Simulation summary

Calculations on NiSe2O5 (space group C2/c, monoclinic) with r2SCAN+U+rVV10 yield a CB effective mass me* at 3° from the a* direction of 0.89 m_0, an electron effective mass along b of 1.8 m_0 and an electron mass 3° off the c-axis of 3.1 m_0.
With r2SCAN+rVV10, we obtain for NaIBr3 (space group P-1, triclinic) an electron effective mass m* along a direction tilted 8° from the reciprocal axis b* of 0.77 m_0, a CB effective mass me* at 17° from the a* direction of 12 m_0 and an electron mass 8° off the c-axis of 24 m_0.
Calculations on C15H12N2O3 (space group P2_1, monoclinic) with r2SCAN+rVV10 yield an electron effective mass along b of 5.1 m_0, a me* at 6° from a of 6.6 m_0 and an electron effective mass at 6° from the normal to the ab plane of 23 m_0.
With DFT-r2SCAN, we obtain for CdZnSeS (space group P3m1, trigonal) an effective mass of conduction electrons within the a–b plane of 0.16 m_0 and an effective mass of electrons along the crystallographic c axis of 0.15 m_0.